1. amorphous Ga-Zn-O with Ga:Zn = 1:2, O atom (bonded to 1 Ga and 3 Zn; 2.94 Å from the defect) at an O vacancy holding one H (charge +1; as H on metal; the missing O was bonded to 1 Ga and 3 Zn; nearest metals Ga at 1.8 Å, Zn at 2.3 Å, Zn at 2.4 Å, Zn at 2.5 Å and Zn at 3.6 Å): LAK on r2SCAN geometries (remark: such values missed their lab check; a learned potential made the glass; the sign means little, as η is near 1) ¹⁷O quadrupole coupling constant (C_Q) -1.44 MHz
2. amorphous In-Ga-O with In:Ga = 1:2, O atom (bonded to 1 In and 2 Ga; 2.66 Å from the defect) at an O vacancy (charge +2; the missing O was bonded to 3 Ga; nearest metals Ga at 1.8 Å, Ga at 2.1 Å, Ga at 2.8 Å, In at 3.1 Å and Ga at 3.5 Å): r2SCAN (remark: such values missed their lab check; a learned potential made the glass) ¹⁷O quadrupole coupling constant (C_Q) -6.67 MHz, EFG asymmetry parameter η 0.55